DFT results

LiBa2AlS4 in P21/m by r²SCAN+rVV10 → root-mean-square displacement of Li along one axis at 298 K 0.131 Å, root-mean-square displacement of Ba along one axis at 298 K 0.110 Å, root-mean-square displacement of Al along one axis at 298 K 0.092 Å, root-mean-square displacement of S along one axis at 298 K 0.114 Å
Zn(AsF₆)F in Imma by DFT (r2SCAN) → root-mean-square displacement of Zn along one axis at 298 K 0.121 Å, root-mean-square displacement of As along one axis at 298 K 0.128 Å, root-mean-square displacement of F along one axis at 298 K 0.166 Å
aluminum monoselenide in P6₃/mmc by r²SCAN+rVV10 → root-mean-square displacement of Al along one axis at 298 K 0.116 Å, root-mean-square displacement of Se along one axis at 298 K 0.114 Å
YAuSe₂ in Pmn2₁ by r²SCAN+rVV10 → root-mean-square displacement of Y along one axis at 298 K 0.118 Å, root-mean-square displacement of Au along one axis at 298 K 0.170 Å, root-mean-square displacement of Se along one axis at 298 K 0.114 Å
BaSrLaBiO₆ in Pc by DFT (r2SCAN) → root-mean-square displacement of Ba along one axis at 298 K 0.094 Å, root-mean-square displacement of Sr along one axis at 298 K 0.081 Å, root-mean-square displacement of La along one axis at 298 K 0.086 Å, root-mean-square displacement of Bi along one axis at 298 K 0.064 Å, root-mean-square displacement of O along one axis at 298 K 0.107 Å
SrMn₃(PO₄)₃ in Imma by r²SCAN+U → root-mean-square displacement of Sr along one axis at 298 K 0.092 Å, root-mean-square displacement of Mn along one axis at 298 K 0.079 Å, root-mean-square displacement of P along one axis at 298 K 0.068 Å, root-mean-square displacement of O along one axis at 298 K 0.090 Å
cubic Laves phase HfZn₂ by DFT (r2SCAN) → root-mean-square displacement of Hf along one axis at 298 K 0.068 Å, root-mean-square displacement of Zn along one axis at 298 K 0.080 Å
BaSn3O4 in P-62c by DFT (r2SCAN) → root-mean-square displacement of Ba along one axis at 298 K 0.103 Å, root-mean-square displacement of Sn along one axis at 298 K 0.095 Å, root-mean-square displacement of O along one axis at 298 K 0.112 Å
ordered SrSe₀.₂S₀.₈ in C2/m by r²SCAN+rVV10 → root-mean-square displacement of Sr along one axis at 298 K 0.091 Å, root-mean-square displacement of Se along one axis at 298 K 0.090 Å, root-mean-square displacement of S along one axis at 298 K 0.092 Å
calcium iridate in Pnma by DFT (r2SCAN) → root-mean-square displacement of Ca along one axis at 298 K 0.079 Å, root-mean-square displacement of Ir along one axis at 298 K 0.053 Å, root-mean-square displacement of O along one axis at 298 K 0.081 Å
KLiTiSe₃ in C2/c by r²SCAN+rVV10 → root-mean-square displacement of K along one axis at 298 K 0.162 Å, root-mean-square displacement of Li along one axis at 298 K 0.183 Å, root-mean-square displacement of Ti along one axis at 298 K 0.113 Å, root-mean-square displacement of Se along one axis at 298 K 0.132 Å
NaSr₃Gd(PO₄)₃F in P3̄ by DFT (r2SCAN) → root-mean-square displacement of Na along one axis at 298 K 0.124 Å, root-mean-square displacement of Sr along one axis at 298 K 0.087 Å, root-mean-square displacement of Gd along one axis at 298 K 0.071 Å, root-mean-square displacement of P along one axis at 298 K 0.072 Å, root-mean-square displacement of O along one axis at 298 K 0.101 Å, root-mean-square displacement of F along one axis at 298 K 0.136 Å